compound & symmetry & system & expt. & method & remark & result \\
\hline
Co$_{2}$NiGa & P4/mmm & spins 90° spiral & - & LDA & - & D(E) averaged from about 0.4 eV below to about 0.4 eV above E$_{F}$ 1.470 states/eV per atom; maximum local spin moment 0.950 μ_B; E − E(parallel-spin start) 28.47 meV per Co atom \\
FeCo$_{3}$Ni$_{3}$ & P6$_{3}$/m & - & - & PBEsol & - & D(E) averaged from about 0.4 eV below to about 0.4 eV above E$_{F}$ 0.806 states/eV per atom; spin polarisation in the vicinity of the Fermi level -48.63 %; maximum local spin moment 2.605 μ_B \\
Re$_{2}$Ti$_{2}$S$_{3}$Te$_{5}$ & P3m1 & - & - & rVV10 & - & D(E) averaged from about 0.4 eV below to about 0.4 eV above E$_{F}$ 0.774 states/eV per atom \\
VMo$_{2}$TaO$_{8}$ & P3m1 & - & - & r2SCAN+rVV10 & doubtful: the average over energy may be far from the value at the Fermi level itself, and can even change the other way & D(E) averaged from about 0.4 eV below to about 0.4 eV above E$_{F}$ 0.183 states/eV per atom \\
Hf$_{5}$Sb$_{4}$ & P6$_{3}$/mcm & - & - & r²SCAN & - & D(E) averaged from about 0.4 eV below to about 0.4 eV above E$_{F}$ 0.527 states/eV per atom; arithmetic mean of the Voigt and Reuss shear moduli 49.42 GPa; E$_{VRH}$ 130.2 GPa; C$_{11}$ 183.2 GPa; C$_{12}$ 103.2 GPa; C$_{13}$ 67.77 GPa \\
ReSnTeS$_{2}$Se & Cm & - & - & vdW-DF & - & D(E) averaged from about 0.4 eV below to about 0.4 eV above E$_{F}$ 0.404 states/eV per atom \\
CrPdNi$_{6}$ & P4/mmm & - & - & PBEsol & - & D(E) averaged from about 0.4 eV below to about 0.4 eV above E$_{F}$ 1.539 states/eV per atom; maximum local spin moment 1.016 μ_B \\
MgMnCu4Zn2 & P4/mmm & +1.5% biaxial strain in the (100) plane & - & r²SCAN & - & D(E) averaged from about 0.4 eV below to about 0.4 eV above E$_{F}$ 0.300 states/eV per atom; maximum local spin moment 3.964 μ_B \\
MgCdCu$_{3}$Sn & P6$_{3}$mc & - & - & LDA & - & D(E) averaged from about 0.4 eV below to about 0.4 eV above E$_{F}$ 0.233 states/eV per atom \\
Ca3LaRh4Sn8 & Cm & at 3 GPa & - & HSE06 & - & D(E) averaged from about 0.4 eV below to about 0.4 eV above E$_{F}$ 0.283 states/eV per atom \\
Ta6CrMo5 & Immm & +1.5% biaxial strain in the (010) plane & - & PBEsol & - & D(E) averaged from about 0.4 eV below to about 0.4 eV above E$_{F}$ 0.811 states/eV per atom; strain energy E$_{s}$ 9.292 meV/atom; average of the two in-plane principal stresses (tension taken as positive) 6.136 GPa \\
Mo$_{2}$WPt$_{6}$Cu$_{3}$ & Cmmm & -2% biaxial strain in the (001) plane & - & PBEsol & - & D(E) averaged from about 0.4 eV below to about 0.4 eV above E$_{F}$ 0.533 states/eV per atom; strain energy E$_{s}$ 13.79 meV/atom; average of the two in-plane principal stresses (tension taken as positive) -8.271 GPa \\
CoAuCuIn$_{3}$ & P-3m1 & - & - & PBEsol & - & D(E) averaged from about 0.4 eV below to about 0.4 eV above E$_{F}$ 0.610 states/eV per atom \\
Nb4CoPt3Si4 & Pm & - & - & MS-PBEl & - & D(E) averaged from about 0.4 eV below to about 0.4 eV above E$_{F}$ 0.532 states/eV per atom \\
GaB$_{5}$P$_{6}$ & P3m1 & - & - & HSE06 & - & D(E) averaged from about 0.4 eV below to about 0.4 eV above E$_{F}$ 0.042 states/eV per atom \\
dhcp cobalt & - & spins ferromagnetic & Co (phase not stated): ordered moment 1.71 μB (for Co, spin moment, 3d plus 4s, neutron diffraction) & WC & - & D(E) averaged from about 0.4 eV below to about 0.4 eV above E$_{F}$ 1.002 states/eV per atom; spin polarisation in the vicinity of the Fermi level -54.42 %; maximum local spin moment 1.610 μ_B \\
Ta$_{2}$MoRu$_{8}$Ni & P3m1 & on the lattice of Ta2MoCo8Ni & - & r²SCAN & - & D(E) averaged from about 0.4 eV below to about 0.4 eV above E$_{F}$ 0.863 states/eV per atom \\
TiRuSi & Pnma & +2% uniaxial strain along [010] & - & AM05 & doubtful: the average over energy may be far from the value at the Fermi level itself, and can even change the other way & D(E) averaged from about 0.4 eV below to about 0.4 eV above E$_{F}$ 0.557 states/eV per atom \\
manganese ditelluride & C2/m & - & MnTe2 (pyrite, Pa-3): ordered moment 5 μB (for Mn) & HSE06 & - & D(E) averaged from about 0.4 eV below to about 0.4 eV above E$_{F}$ 0.309 states/eV per atom; spin polarisation in the vicinity of the Fermi level 59.78 %; maximum local spin moment 3.901 μ_B \\
MoCoSi & Pnma & - & - & LDA & - & D(E) averaged from about 0.4 eV below to about 0.4 eV above E$_{F}$ 0.840 states/eV per atom \\
MnRh2SeO8 & P2/m & - & - & r²SCAN & - & D(E) averaged from about 0.4 eV below to about 0.4 eV above E$_{F}$ 0.358 states/eV per atom; spin polarisation in the vicinity of the Fermi level -0.58 %; maximum local spin moment 2.660 μ_B \\
TiMo3Si8 & Pm & on the lattice of TiMo3Ge8 & - & MS-B86bl & - & D(E) averaged from about 0.4 eV below to about 0.4 eV above E$_{F}$ 0.388 states/eV per atom \\
CuRh$_{5}$Al$_{9}$ & R3 & - & - & PBEsol & - & D(E) averaged from about 0.4 eV below to about 0.4 eV above E$_{F}$ 0.433 states/eV per atom \\
CZTS & Ama2 & +0.8% uniaxial strain along [100] & - & HSE06 & - & D(E) averaged from about 0.4 eV below to about 0.4 eV above E$_{F}$ 0.116 states/eV per atom \\
Ir$_{3}$CuAl$_{4}$ & P4/mmm & - & - & TASK & - & D(E) averaged from about 0.4 eV below to about 0.4 eV above E$_{F}$ 0.175 states/eV per atom \\
Mo$_{10}$B$_{4}$AsP & I422 & +2% uniaxial strain along [100] & - & HSE06 & - & D(E) averaged from about 0.4 eV below to about 0.4 eV above E$_{F}$ 0.540 states/eV per atom; strain energy E$_{s}$ 5.115 meV/atom; uniaxial normal stress (compression negative) 6.214 GPa \\
TaCoSe5 & Cmcm & +2.25% uniaxial strain along [100], other dimensions held & - & rev-vdW-DF2 & - & D(E) averaged from about 0.4 eV below to about 0.4 eV above E$_{F}$ 0.726 states/eV per atom \\
Mn3Pd7 & C2/m & spins ferromagnetic & - & BEEF-vdW & - & D(E) averaged from about 0.4 eV below to about 0.4 eV above E$_{F}$ 0.724 states/eV per atom; spin polarisation in the vicinity of the Fermi level 9.25 %; maximum local spin moment 3.969 μ_B \\
C12H12Br4CuN2 & P-1 & on the lattice of C12H12Cl4CuN2 & - & rVV10 & doubtful: a missing or small moment may come from starting with too little spin, or none & D(E) averaged from about 0.4 eV below to about 0.4 eV above E$_{F}$ 0.082 states/eV per atom \\
Sc$_{4}$CoRu$_{3}$C$_{8}$ & I-42m & - & - & PBEsol & - & D(E) averaged from about 0.4 eV below to about 0.4 eV above E$_{F}$ 0.434 states/eV per atom \\
Ta$_{2}$W$_{9}$Mo & P-3m1 & +1.6% biaxial strain in the (11-20) plane & - & r²SCAN & - & D(E) averaged from about 0.4 eV below to about 0.4 eV above E$_{F}$ 0.374 states/eV per atom; strain energy E$_{s}$ 12.22 meV/atom; average of the two in-plane principal stresses (tension taken as positive) 7.558 GPa \\
BaRhBiO$_{6}$ & P-31m & - & - & AM05 & - & D(E) averaged from about 0.4 eV below to about 0.4 eV above E$_{F}$ 0.336 states/eV per atom \\